First-principles data

- TiNbFeCo in #216: r2SCAN + spin-orbit coupling spin part of the magnetisation 0.38 T
- RbLi2AsI6 in #148: r2SCAN+rVV10 formation energy per atom -0.94 eV/atom